- amorphous indium gallium zinc oxide with an atomic ratio of In:Ga:Zn = 1:3:2, Zn atom (neighbours O at 1.87, 1.92, 1.97 and 2.30 Å; nearest metal Ga at 2.87 Å; 2.61 Å from the defect) at an O vacancy (charge +2; the missing O was bonded to 2 Ga and 1 Zn; nearest metals Ga at 1.9 Å, Zn at 2.6 Å, Ga at 2.6 Å, Ga at 3.3 Å and Zn at 3.4 Å): LAK ΔSCF on r2SCAN geometries (remark: not checked against measurements; a learned potential made the glass; without the cell's charged background, about 0.2 eV higher per unit of positive charge) Zn 2p binding energy relative to the average for zinc in the defect-free film 0.01 eV
- amorphous indium gallium zinc oxide with an atomic ratio of In:Ga:Zn = 1:1:4, Zn atom (neighbours O at 1.94, 2.00, 2.09 and 2.20 Å; H at 1.81 Å; nearest metal Zn at 2.82 Å; 1.81 Å from the defect) at interstitial H (charge -1; as H on metal; nearest metals Zn at 1.8 Å, Ga at 1.8 Å, Zn at 2.2 Å, Zn at 2.5 Å and Zn at 2.7 Å): LAK ΔSCF on r2SCAN geometries (remark: not checked against measurements; a learned potential made the glass; usually not the lowest form at this charge; without the cell's charged background, about 0.2 eV higher per unit of positive charge) Zn 2p binding energy relative to the average for zinc in the defect-free film 0.13 eV
- amorphous indium gallium zinc oxide with an atomic ratio of In:Ga:Zn = 1:3:6, metal atom (of those within 4 Å) whose 1s level changes most at an O vacancy (charge +2): r2SCAN ΔSCF (remark: not checked against measurements; a learned potential made the glass; without the cell's charged background, about 0.2 eV higher per unit of positive charge; some sites aren't minima in HSE06; some sites include a lasting rearrangement of the glass) average Zn 2p binding energy shift for 24 sites occupied by Zn, with respect to the Zn average in the defect-free film 0.65 eV, Zn 2p CLS (min. of 24 Zn sites, site BE minus average Zn BE in the defect-free film) -0.58 eV, Zn 2p binding energy minus its mean over Zn atoms in the defect-free film, highest of 24 sites where the atom in question is Zn 1.35 eV, avg. ΔBE(Zn 2p) (17 sites bonded to 3 O, vs. mean Zn BE of the defect-free film) 0.82 eV, avg. ΔBE(Zn 2p) (7 sites bonded to 4 O, vs. mean Zn BE of the defect-free film) 0.25 eV
- amorphous indium gallium zinc oxide with an atomic ratio of In:Ga:Zn = 2:1:3, Zn atom (neighbours O at 1.98, 2.02, 2.05 and 2.36 Å; H at 1.72 Å; nearest metal Zn at 2.93 Å; 1.72 Å from the defect) at two interstitial H from a split H2 (charge 0; as one H on metal and a hydroxyl; the metals nearest to either H are Zn at 1.7 Å, Zn at 1.8 Å, Zn at 2.2 Å, In at 2.6 Å and In at 2.8 Å): HSE06 ΔSCF on r2SCAN geometries (remark: not checked against measurements; a learned potential made the glass) Zn 2p binding energy relative to the average for zinc in the defect-free film 0.10 eV